When PdNi5Al6 (C2/m) is calculated with LDA, the calculated band gap is 0.00 eV.
We ran PET-OMAD-S (machine-learned potential) on Bi_Sn in monoclinic SnGe₂Te₃ (Cm) (sublattice concentration 1/4) and found that its substitution energy is 0.31 eV.
When V_O⁰ (site 5 of 9) in rhombohedral Ca₃SiO₅ (R3m) (supercell size: 27 atoms) is calculated with PBEsol, the mean outward shift of the defect site's first shell of neighbours is -0.165 Å and the largest shift of a host atom is 0.202 Å.
When a (100)-oriented surface of orthorhombic InGa₂P₃ (Imm2) (film 7.9 angstroms in thickness) is calculated with PBE (remark: doubtful: it includes the strain energy of another functional's geometry), the surface energy is 0.65 J/m2.
When Sb_Ga⁰ (site 4 of 4) in monoclinic Ga₄Al₃Sb₇ (Cm) (42-atom supercell, referenced to the pure elements) is calculated with PW91 (remark: doubtful: it includes the strain energy of another functional's geometry), the formation energy is 1.82 eV.
When a sheet of rhombohedral FeCl₂ (R3̄m) (2-layer-thick film) is calculated with rev-vdW-DF2, the calculated band gap is 0.00 eV.
When a (110)-oriented surface of cubic Ti₂MoAl (Fm3̄m) (film 6.7 angstroms in thickness) is calculated with PBEsol, the mean distance to the nearest neighbour is 2.654 Å, the distance between the film's outermost nuclei is 4.442 Å and the shortest distance between two atoms is 2.577 Å.
When orthorhombic CoPdNiSi₆ (Imm2) is calculated with MACE-MPA-0 (machine-learned potential), the volume is 14.1 Å³/atom.